DFT results

Within AM05, an Au$_{Ru}$ center in La$_{3}$Ru (space group Pnma) (1 of 8 replaced) is found to have a density of states within about 0.4 eV of the Fermi level of 1.172 states/eV per atom. Ba2CoNiGa4 (space group P-1) was studied in HSE06, where its density of states within about 0.4 eV of the Fermi level equals 0.508 states/eV per atom. A Vac$_{Ti}^{×}$ center (14-fold site) in Ti$_{2}$V$_{5}$W$_{5}$ (space group P3m1) (36-atom host supercell) was studied in HISS, where its density of states within about 0.4 eV of the Fermi level equals 0.802 states/eV per atom. Au substituting for Bi in Pd3Bi3Sb (space group R-3) (1 in 12) was studied in r2SCAN, where its density of states within about 0.4 eV of the Fermi level equals 0.440 states/eV per atom. Mg$_{5}$Si$_{3}$ (space group Fmmm) was studied in LDA, where its density of states within about 0.4 eV of the Fermi level equals 0.346 states/eV per atom. Within HISS, a Ta$_{Mo}^{×}$ center (site 2 of 2) in ordered TaMoS$_{1.5}$Se$_{2.5}$ (space group P3m1) (36-atom host supercell) is found to have a density of states within about 0.4 eV of the Fermi level of 0.367 states/eV per atom. Within HSE06, Ta$_{3}$Nb$_{2}$C$_{2}$N$_{3}$ (space group P3m1) is found to have a density of states within about 0.4 eV of the Fermi level of 0.355 states/eV per atom. IrCo2Ga (space group F-43m) was studied in PBEsol, where its density of states within about 0.4 eV of the Fermi level equals 1.090 states/eV per atom, its spin polarisation near the Fermi level equals -64.43 % and its largest spin moment on one atom equals 1.736 μB. Within r2SCAN, Nb$_{5}$Pt$_{3}$O (space group P6$_{3}$/mcm) is found to have a density of states within about 0.4 eV of the Fermi level of 0.696 states/eV per atom. Within rev-vdW-DF2, Ru5AuGa6 (space group Immm) is found to have a density of states within about 0.4 eV of the Fermi level of 0.490 states/eV per atom. Within PBEsol, Rb$_{2}$LiCdF$_{6}$ (space group Fm$\bar{3}$m) (remark: doubtful) is found to have a density of states within about 0.4 eV of the Fermi level of 0.574 states/eV per atom. A neutral La vacancy (site 3 of 3) in La8GeSe7 (space group I4/mmm) (32-atom cell) was studied in HISS, where its density of states within about 0.4 eV of the Fermi level equals 0.365 states/eV per atom. A Vac$_{Cr}^{×}$ center (next to 4 Cr and 4 V) in VCr$_{5}$ (space group Cmmm) (24-atom host supercell) was studied in HSE06, where its density of states within about 0.4 eV of the Fermi level equals 0.479 states/eV per atom. Within r2SCAN, a Co$_{Ni}$ center in D019 Ni$_{3}$In (1 of 18 replaced) is found to have a density of states within about 0.4 eV of the Fermi level of 0.833 states/eV per atom, a spin polarisation near the Fermi level of -39.04 %, a net spin moment of the cell of 5.655 μB and a largest spin moment on one atom of 1.762 μB. Zr6B3N2 (space group C2/m) was studied in AM05, where its density of states within about 0.4 eV of the Fermi level equals 0.454 states/eV per atom. YBiS (space group P4/nmm) was studied in r2SCAN (remark: doubtful), where its density of states within about 0.4 eV of the Fermi level equals 0.094 states/eV per atom.